Calculated properties

[DD-r²SCAN] monoclinic HfO2 (space group P2_1/c, #14), point defect As_Hf, spin magnetic moments of 0 and 1 μB in charge states +1 and 0, respectively (remark: one charge is never the lowest (negative U); such barriers missed their lab check, and real ones can be far lower): Marcus activation energy for electron capture by the defect in charge state +1 = 0.13 eV
[hybrid DFT (HSE06)] wurtzite GaN (space group P63mc), interstitial Ta, in the lowest form on its migration path (remark: a rival form or path lies close; the supercell may bias an open shell's anisotropy; not checked against measurements): lowest eigenvalue of the elastic dipole tensor in charge state +2, with the Fermi level at the VBM (positive for lattice expansion) = 23.0 eV, P2 (principal elastic dipole components ordered P1 ≤ P2 ≤ P3, positive = expansive), q = +2, EF = E_VBM = 29.2 eV, elastic dipole tensor, max. principal value (q = +2, EF at VBM, > 0 for expansion) = 31.8 eV
[r²SCAN+rVV10] amorphous Al2O3 with 7.2 OH/nm², full inhibitor layer of octylphosphonic acid (bound by OctPO3H2 → OctPO3H2*), 1.11 nm² slab cell, inhibitor loading 4.5 molecules/nm² (remark: one patch of a glass that a learned potential made; some protons have moved; the slab has a lower form): maximum opening diameter after the weakest-bound molecule is lost = 1.6 angstrom, θ_vdW = 0.99, diameter of the largest gap in the layer = 0.8 angstrom, average adsorbate height above the surface (to the top atom of each molecule) = 12.2 angstrom
[r²SCAN-D4//rev-vdW-DF2] solid Ru(C5H4Me)(CO)2Cl, crystalline molecular solid, P21/c symmetry, primitive-cell Z = 4 (remark: the same calculation in rev-vdW-DF2 missed its lab check on differences between like compounds): sublimation energy at 0 K without ZPE = 96.8 kJ mol⁻¹, ΔH_sub(298 K) = 91.6 kJ mol⁻¹, dispersion component (D4) of the static energy of sublimation = 44.4 kJ mol⁻¹
[PBEsol (partly with r²SCAN force constants) + T-matrix and Boltzmann transport] zinc-blende GaP (space group F-43m), C on Ga's site, charge -1, C relaxed off the site, no free-carrier scattering, 1e20 defects/cm³ (remark: the same calculation in r2SCAN missed its lab check on dopants that give free carriers; from a small supercell, whose images affect the defect strongly): average inverse relaxation time for phonon-defect scattering at 0.5 THz (mass term only) = 0.0074 ns⁻¹, average inverse relaxation time for phonon-defect scattering at 1 THz (mass term only) = 0.12 ns⁻¹, average inverse relaxation time for phonon-defect scattering at 1.5 THz (mass term only) = 0.67 ns⁻¹, average inverse relaxation time for phonon-defect scattering at 2 THz (mass term only) = 2.6 ns⁻¹, average inverse relaxation time for phonon-defect scattering at 3 THz (mass term only) = 25 ns⁻¹
[DFT (LDA)] indium-doped GaN, hexagonal BN-like polymorph with planarity enforced, 33.3% cation-site doping, εxx = εyy = +1% referred to the wurtzite phase's (0001) plane, one SQS realization, Ga32In16N48 (remark: not checked against measurements): cell parameter a = 3.301 angstrom, c-axis length = 5.116 angstrom
[r²SCAN+rVV10] CoCp(CO)2 adsorbed on 4H-SiC(0001), with one OH on each top Si atom, coverage 1.02 × 10¹⁴ cm⁻², molecular state (remark: an idealized termination): shortest nonbonded H···O distance between adsorbate H and surface O = 2.35 angstrom, maximum adsorption-induced Co–C bond length change = 0.023 angstrom, largest change in C–C bond distance upon adsorption = 0.013 angstrom
[r²SCAN+rVV10] InMe3 adsorbed on AlN(0001), with NH2 on three in four of the top Al atoms and NH3 on the rest, coverage 1.00 × 10¹⁴ cm⁻², molecular state (remark: the slab has an unscreened polarization field): shortest bond from adsorbate In to surface N = 2.54 angstrom, maximum adsorption-induced In–C bond length change = 0.025 angstrom
[B2GP-PLYP-D3(BJ)//ωB97X-D3(BJ)] gaseous HCS, name: thioformyl radical: adiabatic ionisation potential (AIP) = 7.57 eV
[one-shot HSE06 on r²SCAN+rVV10 orbitals and geometries] a free-standing (001) film of 6 cation layers cut from monoclinic (P21/c) ZrO2, with 1 HF taken up on each face per 27 Å² cell (remark: not checked against measurements; sensitive to the arrangement of H; the k-mesh can miss a band edge): bulk-referenced electron affinity (average of the two surfaces) = 3.22 eV
[ωB97M-V//ωB97X-D3(BJ)] gas-phase dissociative electron attachment e⁻ + Hacnac → CH3NHC(CH)CH3⁻ + CH3CO, parent molecule: 4-methylamino-3-penten-2-one (remark: not checked against measurements): thermochemical threshold at 0 K = 3.78 eV
[r²SCAN+rVV10] Mg-doped wurtzite Al0.67Sc0.33N with 12.5% cation substitution and compensating N vacancies on 4.17% of N sites, zero stress, one Al26Sc16Mg6N46 special quasirandom structure (SQS) (remark: this method missed its lab check): piezoelectric coupling coefficient kt^2 = 27.9 %
[PBE0-D3(BJ)] the gas-phase reaction CH2CHCHCH2 → CH2CCCH2 + H2 (remark: the same calculation in ωB97M-V missed its lab check on main-group barriers): enthalpy of activation at 298 K for a single step = 465.4 kJ mol⁻¹, one-step entropy of activation (298 K, 1 bar) = 10 J/(mol K)
[LAK ΔSCF on r²SCAN geometries] InGaZnO4 in the amorphous state, Ga atom (neighbours O at 1.84, 1.84, 1.86 and 1.87 Å; nearest metal Zn at 3.09 Å), no defects, quench #1 (remark: not checked against measurements; a learned potential made the glass): core-electron binding energy shift ΔCEBE of Ga 2p from the Ga mean in the defect-free film = -0.05 eV
[DFT (r2SCAN)] In-Ga-Zn oxide (amorphous, 2:1:1 metal atomic ratio), Ga atom (bonded to 5 O; 1.96 Å from the defect) at an O vacancy (charge +2; the missing O was bonded to 1 In, 1 Ga and 2 Zn; nearest metals Zn at 1.9 Å, Ga at 2.0 Å, In at 2.0 Å, Zn at 2.7 Å and Zn at 3.7 Å) (remark: not checked against measurements; a learned potential made the glass; includes a lasting rearrangement of the glass; without the cell's charged background, about 0.2 eV higher per unit of positive charge; with the core hole its sign may differ): Ga 1s binding energy shift without final-state effects, relative to the Ga average in the defect-free film = 0.66 eV, initial-state contribution to the Ga 1s binding energy shift, referenced to the same atom with no defect present = 0.33 eV
[r²SCAN+rVV10//PBE0-D3(BJ)] the gas-phase reaction CH3CH(CH3)NCHCH3 → CH3CHCH2 + CH3CHNH (remark: the same calculation in ωB97M-V missed its lab check on main-group barriers): enthalpy of activation at 298 K for a single step = 249.4 kJ mol⁻¹
[r²SCAN with spin–orbit coupling] A15 Mo3Sn (space group Pm-3n, #223), r2SCAN lattice parameters and atomic positions: G/A (ballistic) across (001) = 0.769 ×10¹⁵ S/m², G/A (ballistic) across (110) = 0.740 ×10¹⁵ S/m², G/A (ballistic) across (111) = 0.738 ×10¹⁵ S/m²
[CCSD(T)//ωB97X-D3(BJ)] the gas-phase dissociative ionization e⁻ + HCN → CH + N⁺ + 2 e⁻, parent molecule: hydrogen cyanide: thermochemical threshold at 0 K = 24.01 eV
[LDA on rescaled PBEsol geometries] cubic N1 Ti1 (space group Fm-3m, #225), kink in a step parallel to the [010] direction on the (100) facet, unreconstructed, from the vicinal (21 -1 5) surface with kinks 10.5 Å apart and terraces 8.8 Å wide, mean of its two sorts of kink (remark: the same calculation in r2SCAN+rVV10 missed its lab check): E_kink = 596 meV
[hybrid DFT (HSE06)] PbZrO3 (space group Pbam), Au on Zr's site, with the pure elements as reservoirs (remark: a hybrid suits this metal reservoir poorly; not checked against measurements): formation energy with the Fermi level at midgap = 10.12 eV, defect charge state q (EF at midgap) = -3 e, energy of formation for net charge +1 with the electron chemical potential at the VBM = 11.47 eV, energy of formation for net charge -1 with the electron chemical potential at the VBM = 13.51 eV, energy of formation for net charge -3 with the electron chemical potential at the VBM = 15.95 eV
[binary-encounter-Bethe (BEB) theory on Hartree-Fock orbitals with an ωB97M-V threshold] gaseous GaBr2I, name: dibromoiodogallium (remark: not checked against measurements): electron collisional ionisation rate coefficient in a Maxwellian plasma with kT_e = 2 eV = 4.7e-16 m³/s, electron collisional ionisation rate coefficient in a Maxwellian plasma with kT_e = 3 eV = 4e-15 m³/s, electron collisional ionisation rate coefficient in a Maxwellian plasma with kT_e = 5 eV = 2.5e-14 m³/s, electron collisional ionisation rate coefficient in a Maxwellian plasma with kT_e = 10 eV = 1.2e-13 m³/s
[hybrid DFT (HSE06)] β-Si3N4, point defect S_N, N site at Wyckoff position 2c (3-fold axis), q = +1 (remark: its small supercell probably lowers the symmetry): minimum principal value of the onsite force-constant tensor Φii of the sulfur atom = 6.4 eV/Å², intermediate principal on-site spring constant k_mid of sulfur = 30.2 eV/Å², largest eigenvalue of the on-site force-constant matrix of S = 30.2 eV/Å²
[DFT (r2SCAN)] Si (space group Fd-3m, #227), periodically ordered alloy containing 1 As_Si per 16 Si lattice sites, cell formula Si15As, SG F-43m, charge 0, shear plane (111), shear direction [11-2], other σij = 0: shortest interatomic distance d(Si–Si) at the highest stress for pairs that were neighbours before straining = 2.33 angstrom, maximum Si-Si distance at maximum stress among pairs that are neighbors at zero strain = 2.42 angstrom, minimum Si–As distance at maximum stress among atoms that are neighbors in the unstrained crystal = 2.4 angstrom, maximum Si–As bond length at peak stress (bonds as defined in the unstrained crystal) = 2.50 angstrom
[LAK on r²SCAN geometries] amorphous In-Ga-Zn oxide (In:Ga:Zn = 4:2:3), Ga atom (bonded to 4 O; 3.83 Å from the defect) at interstitial H (charge +1; as a hydroxyl; nearest metals Zn at 2.5 Å, Zn at 2.5 Å, In at 2.5 Å, Ga at 2.8 Å and Ga at 2.8 Å) (remark: such values missed their lab check; a learned potential made the glass): C_Q(⁷¹Ga) = 19.1 MHz
[DFT (r2SCAN)] sinoite (Si2ON2), point defect Mn_Si: number of unpaired spins in charge state +1 = 2, number of unpaired spins in charge state 0 = 3, number of unpaired spins in charge state -1 = 4, number of unpaired spins in charge state -2 = 5, m_loc(Mn), q = +1, PAW-sphere projection = 1.81 Bohr magnetons, m_loc(Mn), q = 0, PAW-sphere projection = 2.69 Bohr magnetons
[r²SCAN on r²SCAN+rVV10 geometries] bare Rh(111), surface Rh atom (bonded to 9 Rh, and to O and Ru of the adsorbate; 0.1 Å above the adsorbate-free surface's top heavy atom) beside reacted RuO4 (split into O3Ru (on Rh) and O (on Rh)), coverage 1.01 per nm² (remark: other products may be lower): Bader charge on Rh in the ground state = 0.18 e, Bader atomic charge q(Rh) in the core-hole final state, hole charge counted = 0.04 e
[r²SCAN+rVV10//rev-vdW-DF2] reaction 5/2 AlH3(N(CH3)3)(g) + 1/3 [MoF5]3(g) → Mo(s) + 5/2 AlHF2(g) + 5/2 N(CH3)3(g) + 5/2 H2(g) (remark: this method missed its lab check, putting depositions too far uphill): ΔEel for the reaction = -3.59 eV, ΔrG at 200 °C, pi = 1 bar for every gas = -6.95 eV, ΔrG at 300 °C, pi = 1 bar for every gas = -7.60 eV, ΔrG at 400 °C, pi = 1 bar for every gas = -8.24 eV
[LAK on r²SCAN geometries] amorphous In-Zn-O with In:Zn = 1:3, O atom (bonded to 4 Zn; 2.62 Å from the defect) at interstitial H (charge -1; as H on metal; nearest metals Zn at 1.8 Å, Zn at 1.9 Å, In at 2.1 Å, Zn at 2.9 Å and Zn at 3.0 Å) (remark: such values missed their lab check; a learned potential made the glass; usually not the lowest form at this charge): ¹⁷O NMR quadrupolar coupling parameter C_Q = 4.15 MHz
[PBEsol ΔSCF on r²SCAN+rVV10 geometries] hydroxylated α-cristobalite SiO2(101) (single silanols, 4.9 OH/nm²), Mo atom (in C5MoO5; bonded to 5 C, and to O of the surface) of the adsorbed product of the step Mo(CO)6 → Mo(CO)5* + CO, surface coverage 0.61 nm⁻² (remark: not checked against measurements; the product may have lower forms; less sure for a transition metal in a compound): core-level Mo 3d5/2 binding-energy shift (relative to Mo bonded to 6 C in gaseous hexacarbonylmolybdenum) = -1.00 eV
[hybrid DFT (HSE06)] β-Ga2O3 (space group C2/m, #12), point defect C_O, charge +1, spin 1/2, on the O site with 3 Ga at a mean 1.87 Å, about Cs symmetry, nucleus: Ga with 5 O at 1.91 to 2.10 Å and 1 C at 2.27 Å, 2.27 Å from the atom with the most spin (remark: this charge is never the stable one; the isotropic part lacks core polarization): Fermi contact term for ⁶⁹Ga = 220 MHz, anisotropic part (A∥ − a_iso)/2 of the ⁶⁹Ga hyperfine interaction = 29.6 MHz
[ωB97M-V//r²SCAN+rVV10] CdF2(111) slab, reaction Cd(CH3)* + F* + Al(CH3)3(g) → Cd(CH3)2* + AlF(CH3)2(g) at a top Cd atom (originally bonded to 7 F), 1.50 nm² supercell (remark: not checked against measurements; a state may be metastable): ligand-uptake reaction energy = 0.85 eV
[detailed balance with unit sticking on optB88-vdW//rev-vdW-DF2] SiH2F2 adsorbate on Ru/Si-terminated RuSi(110) in the CsCl structure (remark: the same calculation in rev-vdW-DF2 missed its lab check on binding energies; some starts fell apart, so it may be short-lived): desorption rate constant at 200 °C, log10(k/s⁻¹) = 1.9, desorption rate constant at 300 °C, log10(k/s⁻¹) = 4.4, desorption rate constant at 400 °C, log10(k/s⁻¹) = 6.2